With PBEsol, we obtain for Zr_Ca in Ca₂MnPd₃As₄ in P-4m2, #115 (1-in-8 replacement) a ΔE_sub of 1.2 eV.
With MS0, we obtain for In_Zn in Sr₂Zn₂Sb₂O in P6₃/mmc, #194 (1-in-12 replacement) (remark: doubtful: it includes the strain energy of another functional's geometry) a ΔE_sub of 1.1 eV.
With HSE06, we obtain for Sn_Ga in CsGaSe₂ in C2/c, #15 (1-in-8 replacement) (remark: doubtful: it includes the strain energy of another functional's geometry) a ΔE_sub of 1.9 eV.
With PBEsol, we obtain for Li substituting for Ag (site 3 of 4) in Pt3Ag2 in P1 (1 in 12) a ΔE_sub of -1.2 eV.